Computed values

| Crystal | Symmetry | Method | Result |
|---|---|---|---|
| LaCr4Al8 | I4/mmm | r2SCAN meta-GGA | C11 222 GPa; C12 25.7 GPa; C13 40.6 GPa; C33 178 GPa; C44 86.4 GPa; C66 67.1 GPa |
| RbFeOsO$_{6}$ | P312 | r²SCAN+U | principal EFG component V$_{zz}$ at the Rb site -2.97 ×10²¹ V/m²; asymmetry parameter η of the Rb EFG tensor 0.00; magnitude of the Rb quadrupole coupling constant 9.59 MHz; highest ν$_{NQR}$(Rb) 4.79 MHz; principal EFG component V$_{zz}$ at the Fe site -0.50 ×10²¹ V/m²; asymmetry parameter η of the Fe EFG tensor 0.14 |
| CuCdF$_{5}$ | P-1 | r²SCAN shifted to the HSE06 gap | refractive index n (λ → ∞) 1.75; electronic contribution to the dielectric constant 3.08; refractive index at 589 nm 1.84; Δn (long-wavelength limit) 0.092; Δn at 589 nm 0.132; Abbe number V$_{d}$ 11 |
| RbVO(PO$_{4}$) (rubidium vanadyl phosphate) | P2$_{1}$2$_{1}$2$_{1}$ | r²SCAN+U | magnitude of the V quadrupole coupling constant 8.30 MHz; highest ν$_{NQR}$(V) 1.77 MHz; principal EFG component V$_{zz}$ at the P site 1.25 ×10²¹ V/m²; asymmetry parameter η of the P EFG tensor 0.43 |
| Pd8Al2Sb | Imm2 | r2SCAN meta-GGA | resistivity × MFP, worst axis 14.6 ×10⁻¹⁶ Ω m² |
| natrochalcite-type NaCo2Mo2O10H3 | - | r²SCAN+U | calculated energy gap 3.20 eV |
| CuIn3P2Te2 | P-4m2 | r²SCAN+rVV10 shifted to the HSE06 gap | ordinary-ray index of refraction at a wavelength of 589 nm 3.45; refractive index n$_{c}$ at 589 nm 3.73 |
| Ag$_{2}$PbIrCl$_{8}$ | P2/m | r²SCAN+rVV10 | DOS(E$_{F}$) (with SOC) 0.52 per eV per atom |